formula; space group; case; method; remark; activation energy for Pd-vacancy-mediated diffusion at equilibrium under Pd-rich conditions, referenced to the most stable site [eV]; Si-rich equilibrium activation enthalpy of diffusion via V_Pd, with its most stable site as the zero of energy [eV]
Pd2Si; P-62m; dissolved W, rich limits set by the pure elements or spontaneous vacancies, ignoring other compounds; optB86b-vdW on r²SCAN geometries; the same calculation in r2SCAN missed its lab check; 3.85; 1.95